Computed values

K2Cd(CO3)2 (space group R-3m)
functional: r2SCAN with spin–orbit coupling
energy separation of the spin-split valence bands: 0.00 meV
k-linear spin-splitting coefficient of the valence band: 0.00 eV Å
spin splitting of the conduction band: 0.00 meV
conduction-band spin-splitting coefficient α: 0.00 eV Å